At the RPBE//r2SCAN+rVV10 level, the etch reaction MgF2(s) + C2H6(g) → MgF(C2H5)(g) + HF(g) of crystalline MgF₂ in P42/mnm (remark: only r2SCAN+rVV10 has a lab check's verdict) shows an overall reaction energy per atom removed of 5.12 eV.
According to RPBE//r2SCAN+rVV10, the etch reaction GaF3(s) + en(g) → GaF3(en)(g) (en = ethylenediamine) of crystalline GaF₃ in R-3c (remark: only r2SCAN+rVV10 has a lab check's verdict) has an overall reaction energy per atom removed of -0.29 eV.
At the ωB97M-V//r2SCAN+rVV10 level, the etch reaction AlF3(s) + H2O(g) → AlF2(OH)(g) + HF(g) of crystalline AlF₃ in R-3c (remark: only r2SCAN+rVV10 has a lab check's verdict) shows an overall reaction energy per atom removed of 3.69 eV.
According to RPBE//r2SCAN+rVV10, the etch reaction 1/2 Ga2O3(s) + 3 CH3SH(g) → Ga(SCH3)3(g) + 1.5 H2O(g) of crystalline Ga₂O₃ in C2/m (remark: only r2SCAN+rVV10 has a lab check's verdict) has an overall reaction energy per atom removed of -0.24 eV.
According to HSE06-D3(BJ)//r2SCAN+rVV10, the reaction Cd* + 2 F* + Hacac(g) → Cd vacancy + CdF(acac)(g) + HF(g) at a top Cd atom (originally bonded to 7 F) on CdF₂ (111) surface (1.50 nm² surface cell) (remark: r2SCAN+rVV10 missed its lab check on which materials etch) has an overall reaction energy per atom removed of 3.83 eV.
According to RPBE//r2SCAN+rVV10, the reaction Cu* + 2 Cl* + Htfac(g) → Cu vacancy + CuCl(tfac)(g) + HCl(g) (tfac = trifluoroacetylacetonate) at a top Cu atom (originally bonded to 4 Cl) on CuCl₂ (001) surface (1.67 nm² surface cell) (remark: r2SCAN+rVV10 missed its lab check on which materials etch; a lower magnetic state may exist; its electronic state is in doubt) has an overall reaction energy per atom removed of 1.22 eV.
At the ωB97M-V//r2SCAN+rVV10 level, the etch reaction AgCl(s) + TMEDA(g) → AgCl(TMEDA)(g) (TMEDA = tetramethylethylenediamine) of bulk AgCl in Fm-3m (remark: only r2SCAN+rVV10 has a lab check's verdict) shows an overall reaction energy per atom removed of 0.80 eV.
At the HSE06-D3(BJ)//r2SCAN+rVV10 level, the reaction Zn* + 2 F* + SiCl4(g) → Zn vacancy + ZnFCl(g) + SiFCl3(g) at a top Zn atom (originally bonded to 5 F) on ZnF2(101) (1.32 nm² cell) (remark: r2SCAN+rVV10 missed its lab check on which materials etch) shows an overall reaction energy per atom removed of 2.32 eV.
According to r2SCAN+rVV10, the reaction Sc* + 3 F* + 2 pyridine(g) → Sc vacancy + ScF3(py)2(g) (py = pyridine) at a top Sc atom (originally bonded to 6 F) on sixfold-coordinated site on ScF₃(100) (1.62 nm² surface cell) (remark: not checked against measurements; includes a rearrangement of the surface; the vacancy's form may be peculiar to r2SCAN+rVV10) has an overall reaction energy per atom removed of 1.85 eV.
At the RPBE//r2SCAN+rVV10 level, the reaction Hf* + 4 F* + 3 SiCl4(g) → Hf vacancy + HfFCl3(g) + 3 SiFCl3(g) at a top Hf atom (originally bonded to 6 F) on HfF₄ (1̄11) surface (1.78 nm² surface cell) (remark: r2SCAN+rVV10 missed its lab check on which materials etch) shows an overall reaction energy per atom removed of 0.44 eV.
At the r2SCAN+rVV10 level, the etch reaction InF3(s) + 2 CH3SH(g) → InF(SCH3)2(g) + 2 HF(g) of crystalline InF₃ in R-3c shows an overall reaction energy per atom removed of 2.81 eV.
According to HSE06-D3(BJ)//r2SCAN+rVV10, the etch reaction MnCl2(s) + NH3(g) → MnCl(NH2)(g) + HCl(g) of crystalline MnCl₂ in R-3m (remark: only r2SCAN+rVV10 has a lab check's verdict) has an overall reaction energy per atom removed of 3.76 eV.